First-principles data

When SbP4 (space group P2/m) is calculated with r2SCAN+rVV10, the magnetic moment is 0.00 μ_B/atom.
When Na4NbAlAs4 (space group I222) is calculated with DFT (r2SCAN), the magnetic moment is 0.00 μ_B/atom.
When K4Mo14N21 (space group P-6) is calculated with DFT (r2SCAN), the magnetic moment is 0.00 μ_B/atom.
When Ni20Ga3B6 (space group Fm-3m) is calculated with DFT (r2SCAN), the magnetic moment is 0.00 μ_B/atom.
When Si5As6O25 (space group R3) is calculated with DFT (r2SCAN), the magnetic moment is 0.00 μ_B/atom.
When SiC (space group Pnnm) is calculated with hybrid DFT (HSE06), the magnetic moment is 0.00 μ_B/atom.
We ran hybrid DFT (HSE06) on Zn3W2TeO12 (space group P2/c) and found that its magnetic moment is 0.00 μ_B/atom.
We ran r2SCAN+rVV10 on PbTa2S4 (space group R32) and found that its magnetic moment is 0.00 μ_B/atom.
We ran DFT (r2SCAN) on AgZnSiO2(BO3) (space group I-4) and found that its magnetic moment is 0.00 μ_B/atom.
We ran r2SCAN+rVV10 on InAlSi2Se4S2 (space group C2) and found that its magnetic moment is 0.00 μ_B/atom.
When Re3Pt9B4 (space group P-62m) is calculated with DFT (r2SCAN), the magnetic moment is 0.00 μ_B/atom.
When Fe2Co2GaTe (space group P-6) is calculated with DFT (r2SCAN), the magnetic moment is 1.48 μ_B/atom.
We ran r2SCAN+D4 on TiNbTe4 (space group C2/m) (remark: the magnetic order is undecided) and found that its magnetic moment is 0.00 μ_B/atom.
We ran DFT (r2SCAN) on NbPt6V3Te3Se9S8 (space group P3) (remark: the magnetic order is undecided) and found that its magnetic moment is 0.13 μ_B/atom.
When ordered Pa2Se0.5S0.5 (space group P4/nmm) is calculated with r2SCAN+D4 (remark: the magnetic order is undecided), the magnetic moment is 0.00 μ_B/atom.
When sodium tetrasilicate (space group P2_1/c) is calculated with r2SCAN+rVV10, the magnetic moment is 0.00 μ_B/atom.